Computed values

bare (110)-oriented molybdenum surface, Mo atom (bonded to 4 N, and to 2 Mo of the surface) of intact adsorbed Mo(NtBu)2(NMe2)2, adsorbate coverage of 0.65 per nm²; r2SCAN on r2SCAN+rVV10 geometries (remark: at best metastable, as a reacted form is lower); ground-state q_Bader(Mo) 1.23 e; Q_Bader of Mo (final state, incl. core-hole charge) 0.83 e; number of electrons gained by the adsorbate on core-hole formation from Bader analysis, which overestimates the charge transfer 1.16